HfN2TiZr2 in Amm2, No. 38 | optB88-vdW | mean density of states in a window of roughly ±0.4 eV centred on EF 0.541 states/eV per atom
Al5MoNbTi in P4/mmm, No. 123 | optB88-vdW (remark: doubtful: it includes the strain energy of another functional's geometry) | enthalpy of formation -0.27 eV atom⁻¹
BGa2P3 in I-4m2, No. 119, on the lattice of Al2BP3 | PBEsol | ⟨dNN⟩ 2.203 Å | Ga-site bond length averaged over the 4 nearest neighbours 2.320 Å
AgTe2Y in C2/m, No. 12 | r²SCAN | hole eff. mass (directional harmonic avg.) 0.256 m0
Cl3CsPd in C2/m, No. 12 | HSE06 | V/N 35.8 Å³ per atom
Al5N2P3 in R3m, No. 160, -2.4% uniaxial strain along [11-20], other dimensions held | PET-OMAD-S (machine-learned potential) (remark: without LO-TO splitting) | maximum zone-center phonon frequency (no LO-TO splitting) 684 cm⁻¹
AlMn3Zn2 in Cmmm, No. 65 | r2SCAN+rVV10 | mean density of states in a window of roughly ±0.2 eV centred on EF 0.525 states/eV per atom | spin polarization P close to the Fermi level -45.15 % | maximum spin magnetic moment on a single atom 3.425 μ_B
hexagonal molybdenum phosphide, +1.6% uniaxial strain along [1-100] | PBEsol | mean density of states in a window of roughly ±0.2 eV centred on EF 0.403 states/eV per atom | mean Fermi speed 6.073 10⁵ m/s | energy difference ΔE with respect to the unstrained lattice 3.064 meV atom⁻¹ | axial stress under uniaxial loading (tensile positive) 4.486 GPa